Computed values

compound & symmetry & theory & result \\
\hline
SrMgCo(PO₄)₂ & P-1, No. 2 & r2SCAN+U & √⟨u²⟩ per Cartesian component for Sr at 298 K 0.092 angstrom; √⟨u²⟩ per Cartesian component for Mg at 298 K 0.110 angstrom; √⟨u²⟩ per Cartesian component for Co at 298 K 0.083 angstrom; √⟨u²⟩ per Cartesian component for P at 298 K 0.077 angstrom; √⟨u²⟩ per Cartesian component for O at 298 K 0.098 angstrom \\
Ba₂ScAlSe₅ & Cmc2₁, No. 36 & r2SCAN+rVV10 & √⟨u²⟩ per Cartesian component for Ba at 298 K 0.109 angstrom; √⟨u²⟩ per Cartesian component for Sc at 298 K 0.100 angstrom; √⟨u²⟩ per Cartesian component for Al at 298 K 0.105 angstrom; √⟨u²⟩ per Cartesian component for Se at 298 K 0.104 angstrom \\
Ba₄ZrSe₆ & R-3c, No. 167 & r2SCAN+rVV10 & √⟨u²⟩ per Cartesian component for Ba at 298 K 0.109 angstrom; √⟨u²⟩ per Cartesian component for Zr at 298 K 0.092 angstrom; √⟨u²⟩ per Cartesian component for Se at 298 K 0.103 angstrom \\
SrGa₂Si₂O₈ & P2₁/c, No. 14 & r²SCAN & √⟨u²⟩ per Cartesian component for Sr at 298 K 0.093 angstrom; √⟨u²⟩ per Cartesian component for Ga at 298 K 0.079 angstrom; √⟨u²⟩ per Cartesian component for Si at 298 K 0.075 angstrom; √⟨u²⟩ per Cartesian component for O at 298 K 0.100 angstrom \\
Tb₂OSeF₂ & P6₃/m, No. 176 & r²SCAN & √⟨u²⟩ per Cartesian component for Tb at 298 K 0.068 angstrom; √⟨u²⟩ per Cartesian component for O at 298 K 0.074 angstrom; √⟨u²⟩ per Cartesian component for Se at 298 K 0.077 angstrom; √⟨u²⟩ per Cartesian component for F at 298 K 0.088 angstrom \\
NbP₂ (niobium diphosphide) & C2/m, No. 12 & r²SCAN & √⟨u²⟩ per Cartesian component for Nb at 298 K 0.051 angstrom; √⟨u²⟩ per Cartesian component for P at 298 K 0.066 angstrom \\
Hf₂NiRuSb₂ & I-42d, No. 122 & r²SCAN & √⟨u²⟩ per Cartesian component for Hf at 298 K 0.062 angstrom; √⟨u²⟩ per Cartesian component for Ni at 298 K 0.069 angstrom; √⟨u²⟩ per Cartesian component for Ru at 298 K 0.058 angstrom; √⟨u²⟩ per Cartesian component for Sb at 298 K 0.063 angstrom \\
CaSn₂O₅ & Cmcm, No. 63 & r²SCAN & √⟨u²⟩ per Cartesian component for Ca at 298 K 0.076 angstrom; √⟨u²⟩ per Cartesian component for Sn at 298 K 0.064 angstrom; √⟨u²⟩ per Cartesian component for O at 298 K 0.093 angstrom \\
Mn2PtSe6 & C2/m & r2SCAN+rVV10 & √⟨u²⟩ per Cartesian component for Mn at 298 K 0.095 angstrom; √⟨u²⟩ per Cartesian component for Pt at 298 K 0.083 angstrom; √⟨u²⟩ per Cartesian component for Se at 298 K 0.097 angstrom \\
HfB2O5 & P21/c & r²SCAN & √⟨u²⟩ per Cartesian component for Hf at 298 K 0.049 angstrom; √⟨u²⟩ per Cartesian component for B at 298 K 0.056 angstrom; √⟨u²⟩ per Cartesian component for O at 298 K 0.061 angstrom \\
La₃CuSnS₇ & P6₃, No. 173 & r²SCAN & √⟨u²⟩ per Cartesian component for La at 298 K 0.093 angstrom; √⟨u²⟩ per Cartesian component for Cu at 298 K 0.120 angstrom; √⟨u²⟩ per Cartesian component for Sn at 298 K 0.094 angstrom; √⟨u²⟩ per Cartesian component for S at 298 K 0.098 angstrom \\
C₄H₆CdO₂S₄ & C2/c, No. 15 & r2SCAN+rVV10 & √⟨u²⟩ per Cartesian component for Cd at 298 K 0.168 angstrom; √⟨u²⟩ per Cartesian component for H at 298 K 0.243 angstrom; √⟨u²⟩ per Cartesian component for C at 298 K 0.149 angstrom; √⟨u²⟩ per Cartesian component for O at 298 K 0.152 angstrom; √⟨u²⟩ per Cartesian component for S at 298 K 0.145 angstrom \\